We ran r2SCAN+U on the cesium neptunium oxide CsNp3O9 (P-1) and found that its closest Np–O contact distance is 1.91 angstrom and its closest Cs–O contact distance is 3.49 angstrom.

We ran r2SCAN on the silver indium molybdenum oxide AgInMo2O8 (P-3m1) and found that its dE_g/dP is -66.4 meV/GPa, its calculated band gap volume deformation potential is 3.88 eV, its calculated a_V (lowest direct gap) is 4.09 eV and its bulk modulus of elasticity is 58.4 GPa.

We ran r2SCAN on La2PtAgZn (P21/m) and found that its unscreened plasma energy of the conduction electrons is 2.71 eV, its minimum principal-axis bare plasma energy ħω_p,min is 2.13 eV, its ħω of the lowest plasmon is 11.71 eV, its localised surface plasmon Q factor (−ε_1/ε_2) for 633 nm light is 0.40, its solar-weighted absorptance of an optically thick sample is 40 % and its T_vis of a 10 nm film is 35 %.

When Sr2Pd3Al4Ge (P-4m2) is calculated with r2SCAN, the Sr 4d contribution to N(E_F) in states per eV per Sr atom is 0.58, the Pd 4d contribution to N(E_F) in states per eV per Pd atom is 0.20, the Al 3p contribution to N(E_F) in states per eV per Al atom is 0.59, the Ge 4s contribution to N(E_F) in states per eV per Ge atom is 0.074 and the Ge 4p contribution to N(E_F) in states per eV per Ge atom is 0.20.

We ran r2SCAN on intermetallic YPt4Al3 (R-3m) and found that its electron occupation of the 4d subshell per yttrium atom is 1.9, its band center ε_4d − E_F of occupied Y states is -2.39 eV, its electron occupation of the 5d subshell per platinum atom is 9.0, its band center ε_5d − E_F of occupied Pt states is -4.00 eV, its electron occupation of the 3p subshell per aluminum atom is 2.2 and its band center ε_3p − E_F of occupied Al states is -4.47 eV.

We ran r2SCAN on intermetallic TiMo5 (Cmmm) and found that its formation energy is -0.09 eV/atom.

When Ta3Te4S2 (C2/m) is calculated with r2SCAN+rVV10, the elastic stiffness constant C46 is 16.8 GPa.

We ran HSE06 on Na3Ag3CdCl8 (R-3m) and found that its calculated band-gap energy is 4.15 eV.